First-principles data

Q: What does r2SCAN+rVV10 give for Ba4Pd (C2/c)?
A: The mean Bader charge (Ba) is 0.45 e and the mean Bader charge (Pd) is -1.81 e.

Task: estimate the r²SCAN result for ScZrNiZn (F-43m).
Answer: mean Bader charge (Sc) 1.52 e, mean Bader charge (Zr) 1.28 e, mean Bader charge (Ni) -1.60 e and mean Bader charge (Zn) -1.19 e

Q: What does r2SCAN+rVV10 give for Cl4InLa (#62)?
A: The mean Bader charge (La) is 2.13 e, the mean Bader charge (In) is 0.82 e and the mean Bader charge (Cl) is -0.74 e.

Task: estimate the r²SCAN result for AuGa2Ti (#63).
Answer: mean Bader charge (Ti) 1.21 e, mean Bader charge (Au) -0.87 e and mean Bader charge (Ga) -0.17 e

Task: estimate the r²SCAN result for IrMg2 (#139).
Answer: mean Bader charge (Mg) 1.53 e and mean Bader charge (Ir) -3.06 e

Q: What does r²SCAN give for AgZnAl2 (C2/m)?
A: The mean Bader charge (Ag) is -0.97 e, the mean Bader charge (Zn) is -0.44 e and the mean Bader charge (Al) is 0.71 e.

Task: estimate the r²SCAN result for CaTa2O3(PO4)2 (C2/c).
Answer: mean Bader charge (Ca) 1.67 e, mean Bader charge (Ta) 3.12 e, mean Bader charge (P) 3.91 e and mean Bader charge (O) -1.43 e

Q: What does r²SCAN give for Ni4PtV (#11)?
A: The mean Bader charge (V) is 1.22 e, the mean Bader charge (Ni) is -0.09 e and the mean Bader charge (Pt) is -0.85 e.

Q: What does r2SCAN+rVV10 give for Sc2Te (#12)?
A: The mean Bader charge (Sc) is 0.73 e and the mean Bader charge (Te) is -1.46 e.

Q: What does r²SCAN give for MgScZn6 (#38)?
A: The mean Bader charge (Sc) is 1.45 e, the mean Bader charge (Mg) is 1.56 e and the mean Bader charge (Zn) is -0.50 e.

Task: estimate the r²SCAN result for Al2Ni6Tb3 (#229).
Answer: mean Bader charge (Tb) 1.28 e, mean Bader charge (Ni) -1.01 e and mean Bader charge (Al) 1.14 e

Task: estimate the r2SCAN+rVV10 result for HgIn2Ga2Cl6 (P-1).
Answer: mean Bader charge (Hg) 0.02 e, mean Bader charge (In) 0.81 e, mean Bader charge (Ga) 1.14 e and mean Bader charge (Cl) -0.66 e

Task: estimate the r2SCAN+rVV10 result for K2PuS3 (#12).
Answer: mean Bader charge (K) 0.80 e, mean Bader charge (Pu) 1.98 e and mean Bader charge (S) -1.20 e

Q: What does r2SCAN+rVV10 give for C10H24Cl2GeP2 (#15)?
A: The mean Bader charge (Ge) is 0.75 e, the mean Bader charge (C) is -0.39 e, the mean Bader charge (P) is 1.71 e, the mean Bader charge (H) is 0.05 e and the mean Bader charge (Cl) is -0.71 e.

Q: What does r²SCAN give for Ta2Ni2Pt (P4/mbm)?
A: The mean Bader charge (Ta) is 1.51 e, the mean Bader charge (Ni) is -0.89 e and the mean Bader charge (Pt) is -1.24 e.

Task: estimate the r2SCAN+rVV10 result for Ba3Pt2Sb4 (#12).
Answer: mean Bader charge (Ba) 1.32 e, mean Bader charge (Pt) -1.12 e and mean Bader charge (Sb) -0.43 e

Task: estimate the r²SCAN result for Mn2Se4Zn (#227).
Answer: mean Bader charge (Zn) 0.82 e, mean Bader charge (Mn) 1.21 e and mean Bader charge (Se) -0.81 e

Q: What does r2SCAN+U give for monoclinic LaMn7O12?
A: The mean Bader charge (La) is 2.16 e, the mean Bader charge (Mn) is 1.81 e and the mean Bader charge (O) is -1.23 e.

Q: What does r²SCAN give for Ag6InZn (#148)?
A: The mean Bader charge (Ag) is -0.12 e, the mean Bader charge (Zn) is 0.28 e and the mean Bader charge (In) is 0.45 e.

Q: What does r²SCAN give for PaTc2Al (P4/mmm)?
A: The mean Bader charge (Pa) is 1.03 e, the mean Bader charge (Tc) is -1.06 e and the mean Bader charge (Al) is 1.10 e.

Task: estimate the r²SCAN result for Y5Sc4Mg (P2/m).
Answer: mean Bader charge (Y) 0.62 e, mean Bader charge (Sc) -0.51 e and mean Bader charge (Mg) -0.85 e

Q: What does r2SCAN+rVV10 give for Cl8IrK3Sn (#31)?
A: The mean Bader charge (K) is 0.87 e, the mean Bader charge (Sn) is 1.61 e, the mean Bader charge (Ir) is 0.70 e and the mean Bader charge (Cl) is -0.62 e.

Task: estimate the r²SCAN result for Ga2MnSc8 (#71).
Answer: mean Bader charge (Sc) 1.03 e, mean Bader charge (Mn) -2.83 e and mean Bader charge (Ga) -2.69 e

Task: estimate the r²SCAN result for BaRhZn2 (#160).
Answer: mean Bader charge (Ba) 1.18 e, mean Bader charge (Rh) -1.09 e and mean Bader charge (Zn) -0.05 e